First-principles data

crystal	case	method	remark	result
the aqueous cleavage of the Si-Si bond of SiH2(SiH3)-SiH3 (a cluster model of silicon) by OH⁻ with N(CH3)4⁺	3 further explicit waters, etchant at 1 mol/L, its parts already together, associative path	PBE0-D3(BJ)/SMD//B3LYP-D4	this method missed its lab check; the change with temperature is unreliable	base-10 logarithm of the per-bond Eyring rate in s⁻¹ at 80 °C and a pre-associated etchant concentration of 1 mol L⁻¹ 2.7
neutral Si–N hydrolysis of Si(NHSiH$_3$)$_2$(OH)-NHSiH$_3$ (Si3N4 cluster model) in water	direct pathway with no adduct intermediate, in pure water, 3 extra water molecules treated explicitly	r2SCAN-D4/SMD//B3LYP-D4	this method missed its lab check; the change with temperature is unreliable; ωB97M-V's Si-N barriers are far below those from measured etch rates	log10(k$_{Eyring}$/s⁻¹) per bond at 80 °C in pure water -2.1; log10(k$_{Eyring}$/s⁻¹) per bond at 160 °C in pure water -0.9
Si-H oxidation step for SiGe in aqueous PAA (peracetic acid) modeled with the Si(GeH$_3$)(SiH$_3$)(OH)-H cluster	3 more waters included explicitly, 1 mol dm⁻³ etchant, oxidation proceeds stepwise	LC-ωPBE-D3(BJ)/SMD//B3LYP-D4	this method missed its lab check; the change with temperature is unreliable	log10(k$_{Eyring}$/s⁻¹) per bond at 80 °C with 1 mol/L etchant -6.0
aqueous reaction of water with the SiGe model cluster SiH(GeH$_3$)F-GeH$_3$ that breaks the Si–Ge bond	+3 explicit H2O, pure H2O, associative	PBE0-D3(BJ)/SMD//B3LYP-D4	this method missed its lab check; the change with temperature is unreliable; ωB97M-V's barriers for Ge and SiGe are far above those from measured etch rates	log10(k$_{Eyring}$/s⁻¹) per bond at 80 °C in pure water 0.8; log10(k$_{Eyring}$/s⁻¹) per bond at 160 °C in pure water 1.6
H$_2$SO$_4$-mediated Si–O bond scission in the SiO$_2$ model cluster Si(OH)$_3$-OSi(OH)$_3$ in water	reactants plus 3 explicit H2O, preformed etchant complex conc. 1 M, associative mechanism	LC-ωPBE-D3(BJ)/SMD//B3LYP-D4	this method missed its lab check; the change with temperature is unreliable	base-10 logarithm of the per-bond Eyring rate in s⁻¹ at 80 °C and a pre-associated etchant concentration of 1 mol L⁻¹ 1.8; base-10 logarithm of the per-bond Eyring rate in s⁻¹ at 160 °C and a pre-associated etchant concentration of 1 mol L⁻¹ 1.8
aqueous cleavage of the Si-O bond of Si(OPO(OH)2)(OSiH3)2-OSiH3 (a cluster model of SiO2) by water	+3 explicit H2O, pure H2O, associative	PBE0-D3(BJ)/SMD//B3LYP-D4	this method missed its lab check; the change with temperature is unreliable	log10(k$_{Eyring}$/s⁻¹) per bond at 80 °C in pure water 2.3; log10(k$_{Eyring}$/s⁻¹) per bond at 160 °C in pure water 4.0
reaction in which H$_2$O$_2$ oxidizes the Si-Si bond of the silicon model cluster Si(OH)$_3$-SiH$_3$ in water	etchant conc. 1 M, multistep oxidation, 0 extra explicit H2O	DLPNO-CCSD(T)/CBS//B3LYP-D4 plus ωB97M-V/SMD solvation	this method missed its lab check; the change with temperature is unreliable	log10(k$_{Eyring}$/s⁻¹) per bond at 80 °C with 1 mol/L etchant -7.8
Ge-H oxidation step for SiGe in aqueous PAA (peracetic acid) modeled with the Ge(GeH$_3$)$_2$(SiH$_3$)-H cluster	single-step oxidation in 1 M etchant, 3 extra water molecules treated explicitly	r2SCAN-D4/SMD//B3LYP-D4	this method missed its lab check; the change with temperature is unreliable; B3LYP-D4 and ωB97M-V disagree, so the saddle may be misplaced; ωB97M-V's barriers for Ge and SiGe are far above those from measured etch rates	log10(k$_{Eyring}$/s⁻¹) per bond at 80 °C with 1 mol/L etchant 2.4
HF$_2$⁻ attack on a SiH(GeH$_3$)$_2$-GeH$_3$ cluster representing SiGe with Si–Ge bond rupture in aqueous medium	3 additional explicit water molecules, 1 M etchant, associative mechanism	PBE0-D3(BJ)/SMD//B3LYP-D4	this method missed its lab check; the change with temperature is unreliable; rough, as its top isn't a saddle; ωB97M-V's barriers for Ge and SiGe are far above those from measured etch rates	log10(k$_{Eyring}$/s⁻¹) per bond at 80 °C with 1 mol/L etchant -4.0
attack of H3PO4(aq) that breaks the Si–N bond of Si(NH2)3-NHSi(OH)3 (a cluster representing silicon nitride)	associative attack at 1 molar etchant, with 3 more water molecules included explicitly	LC-ωPBE-D3(BJ)/SMD//B3LYP-D4	this method missed its lab check; the change with temperature is unreliable; probably overstates the barrier, as another protonated group would leave first; ωB97M-V's Si-N barriers are far below those from measured etch rates	log10(k$_{Eyring}$/s⁻¹) per bond at 80 °C with 1 mol/L etchant 5.4; log10(k$_{Eyring}$/s⁻¹) per bond at 160 °C with 1 mol/L etchant 6.5
the aqueous oxidation of the Si-Si bond of Si(SiH3)2(OH)-SiH3 (a cluster model of silicon) by HO2⁻	2 further explicit waters, etchant at 1 mol/L, multistep oxidation	DLPNO-CCSD(T)/CBS//B3LYP-D4 plus ωB97M-V/SMD solvation	this method missed its lab check; the change with temperature is unreliable	log10(k$_{Eyring}$/s⁻¹) per bond at 80 °C with 1 mol/L etchant 8.0
the aqueous cleavage of the Si-O bond of Si(OH)3-OH by HF	no further explicit waters, etchant at 1 mol/L, associative path	LC-ωPBE-D3(BJ)/SMD//B3LYP-D4	this method missed its lab check; the change with temperature is unreliable	log10(k$_{Eyring}$/s⁻¹) per bond at 80 °C with 1 mol/L etchant -2.3
ethylenediamine-assisted hydrolysis of the Si–N bond in the silicon nitride cluster model Si(OH)$_3$-N(SiH$_3$)$_2$ in aqueous solution	3 additional explicit water molecules, 1 M etchant, associative mechanism	LC-ωPBE-D3(BJ)/SMD//B3LYP-D4	this method missed its lab check; the change with temperature is unreliable; ωB97M-V's Si-N barriers are far below those from measured etch rates	log10(k$_{Eyring}$/s⁻¹) per bond at 80 °C with 1 mol/L etchant 2.2
H$_3$PO$_4$-mediated In–O bond scission in the In$_2$O$_3$ model cluster In(OH)$_2$(H$_2$O)-OIn(OH)$_2$(H$_2$O) in water	1 M etchant, 3 more waters treated explicitly, bond from the metal to the incoming group forms first	ωB97M-V/C-PCM//B3LYP-D4	this method missed its lab check; the change with temperature is unreliable; the metal has fewer neighbors than in many solids, so may react far more easily than its film; the metal may hold too few waters; ωB97M-V's barriers on metals are below measured ones; forms with a further bridge, which can be much lower, were left out	log10(k$_{Eyring}$/s⁻¹) per bond at 80 °C with 1 mol/L etchant 5.9; log10(k$_{Eyring}$/s⁻¹) per bond at 160 °C with 1 mol/L etchant 7.2
acid attack by H$_3$O⁺ on the phosphosilicate glass (PSG) model cluster PO(OH)$_2$-OSi(OH)$_3$ in water with hydrolysis of the P–O bond	3 additional explicit water molecules, 1 M etchant, associative mechanism	r2SCAN-D4/SMD//B3LYP-D4	this method missed its lab check; the change with temperature is unreliable; probably too high, as the hydronium must stay beside the bond	log10(k$_{Eyring}$/s⁻¹) per bond at 80 °C with 1 mol/L etchant -5.5; log10(k$_{Eyring}$/s⁻¹) per bond at 160 °C with 1 mol/L etchant -4.2
HF-mediated Si–Ge bond scission in the SiGe model cluster Si(GeH$_3$)F$_2$-GeH$_3$ in water	3 additional explicit water molecules, 1 M etchant, associative mechanism	PBE0-D3(BJ)/SMD//B3LYP-D4	this method missed its lab check; the change with temperature is unreliable; ωB97M-V's barriers for Ge and SiGe are far above those from measured etch rates	log10(k$_{Eyring}$/s⁻¹) per bond at 80 °C with 1 mol/L etchant 1.7